Relaxed structures from a DFT study of the etch step *PH2 + *PH → *P + PH3(g) (PH3 forming from PH2 and a neighbouring PH; once the site has reacted with 3 HF) on bare InP(110)

They can include metastable forms and reference structures, such as a clean host or a free molecule. Learned potentials proposed many of the starting structures, and made any amorphous part.

A slab (F3H3In30P30), relaxed in r2SCAN+rVV10 with the first 24 atoms held:
66
Lattice="12.4857 0 0 0 11.7716 0 0 0 22.5" pbc="T T F"
P 2.082 1.655 6
P 6.243 1.657 6.001
P 10.404 1.655 6
P 2.081 7.543 6.002
P 6.243 7.545 6.001
P 10.405 7.543 6.002
In 0 0.414 6.651
In 4.163 0.413 6.651
In 8.323 0.413 6.651
In 0 6.3 6.651
In 4.162 6.301 6.651
In 8.323 6.301 6.651
In 2.083 2.927 8.23
In 6.243 2.928 8.231
In 10.403 2.927 8.23
In 2.08 8.813 8.234
In 6.243 8.815 8.232
In 10.406 8.813 8.234
P 0 4.403 8.308
P 4.162 4.407 8.311
P 8.323 4.407 8.311
P 0 10.293 8.313
P 4.161 10.292 8.313
P 8.325 10.292 8.313
P 6.231 1.449 10.317
In 4.109 0.001 10.413
P 2.049 1.493 10.38
P 10.413 1.493 10.385
In 0.009 5.856 10.42
In 4.134 5.893 10.398
In 8.387 5.951 10.365
P 2.068 7.395 10.413
P 6.242 7.366 10.365
P 10.454 7.424 10.399
In 12.472 11.738 10.427
In 8.351 11.768 10.407
In 6.357 3.141 12.177
P 8.422 4.504 12.428
In 6.219 8.879 12.421
P 0.011 4.34 12.488
P 4.15 4.349 12.48
P 4.144 10.327 12.488
P 8.318 10.308 12.495
P 12.462 10.287 12.537
In 2.09 2.813 12.581
In 10.385 2.876 12.553
In 2.079 8.817 12.584
In 10.376 8.773 12.605
F 6.833 1.701 13.64
In 3.946 6.218 14.146
In 12.44 6.239 14.147
In 12.452 0.417 14.223
In 8.347 0.28 14.347
P 6.231 7.27 14.426
In 8.495 5.958 14.528
In 3.841 11.624 14.674
P 2.075 1.65 14.847
P 10.362 1.689 14.833
P 1.989 7.536 14.836
P 10.416 7.54 14.839
H 6.069 8.152 15.523
P 6.221 0.075 15.818
F 8.113 4.612 15.935
F 3.42 10.066 15.856
H 6.285 1.278 16.553
H 6.247 10.931 16.893

A slab (F3H3In30P30), relaxed in r2SCAN+rVV10 with the first 24 atoms held:
66
Lattice="12.4857 0 0 0 11.7716 0 0 0 22.5" pbc="T T F"
P 2.082 1.655 6
P 6.243 1.657 6.001
P 10.404 1.655 6
P 2.081 7.543 6.002
P 6.243 7.545 6.001
P 10.405 7.543 6.002
In 0 0.414 6.651
In 4.163 0.413 6.651
In 8.323 0.413 6.651
In 0 6.3 6.651
In 4.162 6.301 6.651
In 8.323 6.301 6.651
In 2.083 2.927 8.23
In 6.243 2.928 8.231
In 10.403 2.927 8.23
In 2.08 8.813 8.234
In 6.243 8.815 8.232
In 10.406 8.813 8.234
P 0 4.403 8.308
P 4.162 4.407 8.311
P 8.323 4.407 8.311
P 0 10.293 8.313
P 4.161 10.292 8.313
P 8.325 10.292 8.313
P 6.219 1.459 10.306
P 6.254 7.352 10.346
In 4.113 0.021 10.384
In 8.341 0.016 10.431
P 2.049 1.513 10.408
P 10.404 1.52 10.421
In 0.018 5.819 10.437
In 4.13 5.914 10.37
In 8.382 5.907 10.395
P 2.059 7.392 10.395
P 10.466 7.368 10.37
In 12.464 11.77 10.407
In 6.336 3.018 12.302
P 4.151 4.397 12.417
In 6.28 8.834 12.408
P 8.401 10.204 12.445
P 12.463 4.347 12.545
P 8.373 4.508 12.493
In 2.095 8.824 12.534
P 0.002 10.275 12.49
P 4.195 10.297 12.454
In 2.092 2.88 12.599
In 10.442 8.699 12.555
In 10.313 2.842 12.65
F 7.808 1.541 13.016
F 5.319 1.898 13.814
In 3.98 6.214 14.096
In 0.046 0.36 14.199
In 12.483 6.273 14.176
In 8.585 0.097 14.335
In 4.101 0.225 14.32
P 6.261 7.258 14.442
In 8.557 5.987 14.549
P 2.061 7.582 14.81
P 2.108 1.625 14.862
P 10.493 1.6 14.927
P 10.47 7.587 14.852
H 6.084 8.16 15.519
P 6.336 11.653 15.704
F 8.239 4.706 16.032
H 6.398 10.52 16.546
H 6.358 0.877 16.704

A slab (F3H3In30P30), relaxed in r2SCAN+rVV10 with the first 24 atoms held:
66
Lattice="12.4857 0 0 0 11.7716 0 0 0 22.5" pbc="T T F"
P 2.082 1.655 6
P 6.243 1.657 6.001
P 10.404 1.655 6
P 2.081 7.543 6.002
P 6.243 7.545 6.001
P 10.405 7.543 6.002
In 0 0.414 6.651
In 4.163 0.413 6.651
In 8.323 0.413 6.651
In 0 6.3 6.651
In 4.162 6.301 6.651
In 8.323 6.301 6.651
In 2.083 2.927 8.23
In 6.243 2.928 8.231
In 10.403 2.927 8.23
In 2.08 8.813 8.234
In 6.243 8.815 8.232
In 10.406 8.813 8.234
P 0 4.403 8.308
P 4.162 4.407 8.311
P 8.323 4.407 8.311
P 0 10.293 8.313
P 4.161 10.292 8.313
P 8.325 10.292 8.313
P 6.266 1.455 10.301
P 6.243 7.349 10.345
In 0.005 0.002 10.405
In 4.146 0.019 10.425
In 8.376 0.019 10.386
P 2.076 1.515 10.417
P 10.429 1.524 10.414
In 12.462 5.817 10.437
In 4.114 5.916 10.377
In 8.367 5.901 10.395
P 2.021 7.366 10.375
P 10.429 7.389 10.388
In 6.239 3.016 12.295
In 6.238 8.838 12.401
P 4.104 10.206 12.436
P 0.002 4.345 12.547
P 4.119 4.451 12.47
P 8.337 4.458 12.458
In 2.007 8.776 12.514
P 8.313 10.296 12.457
P 12.431 10.278 12.486
In 2.126 2.831 12.644
In 10.346 2.889 12.616
In 10.358 8.751 12.567
F 4.71 1.588 13.038
F 7.203 1.838 13.785
In 3.949 6.284 14.135
In 12.433 0.357 14.202
In 12.428 6.275 14.172
In 3.945 0.106 14.317
In 8.431 0.203 14.344
P 6.258 7.268 14.442
In 8.524 5.938 14.516
P 1.988 7.6 14.825
P 10.403 7.578 14.832
P 2.011 1.579 14.913
P 10.398 1.636 14.886
H 6.139 8.177 15.52
P 6.179 11.645 15.71
F 8.215 4.711 16.043
H 6.091 10.524 16.565
H 6.162 0.88 16.699

A slab (F3H3In30P30), relaxed in r2SCAN+rVV10 with the first 24 atoms held:
66
Lattice="12.4857 0 0 0 11.7716 0 0 0 25" pbc="T T F"
P 2.082 1.655 6
P 6.243 1.657 6.001
P 10.404 1.655 6
P 2.081 7.543 6.002
P 6.243 7.545 6.001
P 10.405 7.543 6.002
In 0 0.414 6.651
In 4.163 0.413 6.651
In 8.323 0.413 6.651
In 0 6.3 6.651
In 4.162 6.301 6.651
In 8.323 6.301 6.651
In 2.083 2.927 8.23
In 6.243 2.928 8.231
In 10.403 2.927 8.23
In 2.08 8.813 8.234
In 6.243 8.815 8.232
In 10.406 8.813 8.234
P 0 4.403 8.308
P 4.162 4.407 8.311
P 8.323 4.407 8.311
P 0 10.293 8.313
P 4.161 10.292 8.313
P 8.325 10.292 8.313
P 6.22 1.459 10.306
P 6.254 7.353 10.348
In 4.114 0.022 10.384
In 8.341 0.015 10.432
P 2.05 1.513 10.406
P 10.405 1.519 10.419
In 0.018 5.817 10.439
In 4.132 5.914 10.371
In 8.382 5.909 10.393
P 2.059 7.39 10.395
P 10.467 7.368 10.369
In 12.465 11.77 10.408
In 6.338 3.018 12.301
P 4.151 4.396 12.418
In 6.28 8.834 12.41
P 8.399 10.204 12.447
P 12.461 4.344 12.547
P 8.374 4.508 12.488
In 2.097 8.824 12.534
P 0.004 10.274 12.49
P 4.195 10.297 12.453
In 10.31 2.838 12.649
In 2.092 2.879 12.599
In 10.442 8.701 12.554
F 7.814 1.545 13.016
F 5.321 1.894 13.81
In 3.977 6.214 14.097
In 0.046 0.359 14.199
In 12.48 6.273 14.175
In 8.582 0.098 14.339
In 4.1 0.223 14.322
P 6.261 7.26 14.444
In 8.556 5.987 14.546
P 2.058 7.583 14.81
P 2.108 1.625 14.862
P 10.494 1.599 14.927
P 10.468 7.587 14.85
H 6.086 8.164 15.52
P 6.335 11.662 15.709
F 8.238 4.7 16.025
H 6.4 10.536 16.561
H 6.357 0.896 16.7

A slab (F3In30P29), relaxed in r2SCAN+rVV10 with the first 24 atoms held:
62
Lattice="12.4857 0 0 0 11.7716 0 0 0 25" pbc="T T F"
P 2.082 1.655 6
P 6.243 1.657 6.001
P 10.404 1.655 6
P 2.081 7.543 6.002
P 6.243 7.545 6.001
P 10.405 7.543 6.002
In 0 0.414 6.651
In 4.163 0.413 6.651
In 8.323 0.413 6.651
In 0 6.3 6.651
In 4.162 6.301 6.651
In 8.323 6.301 6.651
In 2.083 2.927 8.23
In 6.243 2.928 8.231
In 10.403 2.927 8.23
In 2.08 8.813 8.234
In 6.243 8.815 8.232
In 10.406 8.813 8.234
P 0 4.403 8.308
P 4.162 4.407 8.311
P 8.323 4.407 8.311
P 0 10.293 8.313
P 4.161 10.292 8.313
P 8.325 10.292 8.313
P 6.277 1.464 10.304
In 0.013 0.016 10.406
In 4.16 0.018 10.416
In 8.374 0.015 10.378
P 2.091 1.519 10.423
P 10.423 1.525 10.416
In 12.458 5.81 10.444
In 4.114 5.919 10.383
In 8.357 5.93 10.363
P 2.013 7.366 10.373
P 6.234 7.364 10.365
P 10.431 7.409 10.402
In 6.195 3.079 12.255
P 8.342 4.457 12.43
P 4.12 10.161 12.388
P 8.253 10.281 12.435
P 0.011 4.303 12.544
P 4.107 4.497 12.501
In 6.22 8.748 12.524
In 2.003 8.762 12.528
P 12.454 10.311 12.498
In 10.351 2.877 12.629
In 10.377 8.832 12.563
In 2.163 2.82 12.666
F 4.712 1.591 12.976
F 7.162 2.061 13.879
In 8.3 6.312 14.118
In 12.448 6.265 14.127
In 4.05 0.07 14.236
In 8.173 0.268 14.228
In 4.134 6.382 14.161
In 12.419 0.359 14.259
P 10.386 7.54 14.782
P 2.015 7.56 14.795
P 6.244 7.574 14.803
P 2.081 1.526 14.933
P 10.278 1.572 14.873
F 6.107 11.634 14.941
